{"formula": "FeSb2O4", "sg": "P42/mbc, no. 135", "xc": "PBE0", "remark": "the highest of several in any direction", "LO phonon at Γ [cm⁻¹]": 731}
{"formula": "YbTe", "sg": "Fm-3m, no. 225", "xc": "vdW-DF-cx", "remark": "the same as its TO mode, since it is a metal in this method", "LO phonon at Γ [cm⁻¹]": 125, "measured": "zone-centre LO phonon 145 cm⁻¹ (IR)"}
{"formula": "wolframite-type MgWO4", "sg": "P2/c", "xc": "r2SCAN+rVV10", "remark": "the highest of several in any direction", "LO phonon at Γ [cm⁻¹]": 929}
{"formula": "Mn2ZnO4", "sg": "I41/amd, no. 141", "xc": "HSE06+D3", "remark": "the highest of several in any direction", "LO phonon at Γ [cm⁻¹]": 752}
{"formula": "sulvanite VCu3S4", "xc": "r2SCAN", "remark": "the highest of several", "LO phonon at Γ [cm⁻¹]": 459}
{"formula": "scheelite-type CaMoO4", "sg": "I41/a", "xc": "r2SCAN+rVV10", "remark": "the highest of several in any direction", "LO phonon at Γ [cm⁻¹]": 920}
{"formula": "tetragonal Na3PS4", "sg": "P-421c", "xc": "PBE+D3", "remark": "the highest of several in any direction", "LO phonon at Γ [cm⁻¹]": 550}
{"formula": "rock salt AgF", "xc": "PBE", "remark": "the same as its TO mode, since it is a metal in this method", "LO phonon at Γ [cm⁻¹]": 159, "measured": "zone-centre LO phonon 9.6 THz (NaCl structure)"}